Formula	Space group	System	Method	Remark	Result
Co8 Sn1(100) surface	No. 139	11.3 Å thick film	r2SCAN+rVV10	-	electronic DOS in a window of about ±0.2 eV centered on the Fermi energy 0.680 states/eV per atom; spin polarization ratio near the Fermi energy -52.10 %; highest spin magnetic moment among all atomic sites 2.089 μ_B
MoCu	P4/mmm	(110) surface, 5.4 Å film	HISS	doubtful: it includes the strain energy of another functional's geometry	surface formation energy 2.78 J/m^2
VRuPtNi	Pmmm	Nb substituting for V, 1 in 8	r2SCAN+SOC	doubtful: it includes the strain energy of another functional's geometry	energy of substitution -0.32 eV
Zr2N2O	I4/mmm	-	HISS	doubtful	hole eff. mass (directional harmonic avg.) 0.708 m₀
Ru9Ir5	P3m1	Co substituting for Ru (site 4 of 9), 3.7% Co	DFT-r2SCAN	-	electronic DOS in a window of about ±0.4 eV centered on the Fermi energy 0.874 states/eV per atom; spin polarization ratio near the Fermi energy -0.84 %; highest spin magnetic moment among all atomic sites 1.830 μ_B
Hf2 Ni1 Pd1 Si4	No. 6	neutral Pd on the Si site (Pd_Si) (site 3 of 4), 32-site supercell	DFT-r2SCAN	-	average nearest-neighbor outward relaxation at the defect site 0.054 Å; largest displacement magnitude among host-lattice atoms 0.229 Å
Mn1 O2 Rb1	No. 2	O-site N (N_O) (site 4 of 6), sublattice concentration 1/12	PBEsol+DMFT	not the ground state	largest paramagnetic-state d-shell local moment at long times 3.891 μ_B; maximum equal-time d-shell moment 3.991 μ_B
Ca3 Zn4(010) surface	No. 71	4.4 Å thick film	r2SCAN+rVV10	-	work function φ 3.07 eV
In1 Ni2 U2(100) surface	No. 127	3.7 Å thick film	BEEF-vdW	doubtful	work function φ 3.71 eV
B20 NiSi	P213	Be substituting for Ni, 1 in 16	DFT (LDA)	-	electronic DOS in a window of about ±0.4 eV centered on the Fermi energy 0.386 states/eV per atom
B1 Co1 Rh2 Sc1	No. 123	-	DFT-r2SCAN	-	electronic DOS in a window of about ±0.4 eV centered on the Fermi energy 0.294 states/eV per atom; spin polarization ratio near the Fermi energy -65.99 %; highest spin magnetic moment among all atomic sites 1.197 μ_B
O8 Si1 Sn3	No. 143	-	DFT-PBEsol	-	ΔHf -1.66 eV/atom
Ag1 Co1 Cu5	No. 1	Cu-site Pd (Pd_Cu) (next to 1 Ag, 1 Co and 10 Cu), sublattice concentration 1/20	WC	-	electronic DOS in a window of about ±0.4 eV centered on the Fermi energy 0.675 states/eV per atom; net spin magnetisation per cell 0.086 μ_B; highest spin magnetic moment among all atomic sites 1.664 μ_B
Cd1 Mg1 Te4 Zn2	No. 82	neutral Mg vacancy (V_Mg), 40-atom cell, chemical potentials of the pure elements	PET-MAD-S 1.6+D3(BJ) (machine-learned potential)	-	formation energy E_f 3.33 eV
As1 Fe5 Sb3	No. 44	-	PBEsol+DMFT	-	largest paramagnetic-state d-shell local moment at long times 1.997 μ_B; maximum equal-time d-shell moment 2.424 μ_B
SrCuSb	P63/mmc	(11-20) surface, 8.9 Å film	optPBE-vdW	-	IP 3.82 eV
Co1 Ru2(0001) surface	No. 164	18.9 Å thick film	MS-B86bl	doubtful: the run may have ended in a false, metastable or unconverged electronic or spin state	net magnetic moment μ 0.43 μB/atom
Ge4 Ir1 Rh1(100) surface	No. 141	8.3 Å thick film	HSE03+SOC	-	electronic DOS in a window of about ±0.2 eV centered on the Fermi energy 0.402 states/eV per atom
RuRh5Al6	Immm	(001) surface, 18.9 Å film	r2SCAN+D3(BJ)-ATM	-	electronic DOS in a window of about ±0.2 eV centered on the Fermi energy 0.256 states/eV per atom
La1 Mg1 Sn1	No. 129	-	MACE-MPA-0 (machine-learned potential)	-	bulk modulus 51 GPa
Mo1 N3 Ta2	No. 26	-	DFT-PBEsol	-	ΔHf -0.96 eV/atom
Ba1 Cu2 S2(001) surface	No. 62	15.3 Å thick film	DFT-r2SCAN	-	average nearest-neighbor distance ⟨dNN⟩ 2.433 Å; slab thickness between the outermost nuclei 13.69 Å; closest atom–atom distance 2.216 Å
B2 Co1 Fe2(101) surface	No. 127	3.8 Å thick film	DFT-PBEsol	-	net magnetic moment μ 0.97 μB/atom
SnZrO3	R-3	sheet, 1 layer	GW (G0W0 from r2SCAN)	-	theoretical minimum direct band gap 5.966 eV
Ge1 Se1 Sn1 Te1	No. 9	-	HISS	-	electron effective mass 0.14 m₀
La4 O1 Sn2(100) surface	No. 139	12.1 Å thick film	DFT-PBEsol	-	work function φ 2.75 eV
Ag5 Cu4	No. 157	-	DFT-HSE06	-	electronic DOS in a window of about ±0.2 eV centered on the Fermi energy 0.201 states/eV per atom
Al4 Ba1 O8 Sr1	No. 162	-	DFT-PBEsol	-	theoretical widest band gap in the vicinity of the Fermi level 4.413 eV; theoretical energy of the lowest unoccupied state relative to the highest occupied state 4.413 eV
RhSbSe4	-	I substituting for Se (next to 1 Rh and 2 Sb) in a sheet, 1 in 24	DFT-r2SCAN	-	energy of substitution 0.39 eV
U2SbN2	I4/mmm	(100) surface, 3.8 Å film	PET-OMat-S (machine-learned potential)	-	surface formation energy 1.11 J/m^2
Co2 Mn1 Mo1	No. 123	neutral Mo vacancy (V_Mo), 32-atom cell, chemical potentials of the pure elements	MACE-MPA-0 (machine-learned potential)	-	formation energy E_f 2.04 eV
Ni6 Sn1 Y12	No. 204	Ni-site Pt (Pt_Ni), sublattice concentration 1/12	HISS	-	electronic DOS in a window of about ±0.4 eV centered on the Fermi energy 0.628 states/eV per atom